Calculated properties

tetragonal GaVHf in I4/mmm by DFT-PBEsol → mean surface energy of the equilibrium shape 2.19 J/m², share of the equilibrium shape on its main form of face 19 %, flatness of the equilibrium shape 1.08, elongation of the equilibrium shape 1, sphericity of the equilibrium shape 0.95, formation energy of a 5 nm particle -0.090 eV per atom
NiTi austenite by DFT-r2SCAN → density 6.63 g/cm³, cohesive energy 5.00 eV/atom, states at Fermi level 1.228 per eV per atom; vs expt.: density 6.45 g/cm³ (austenite, typical value for wire)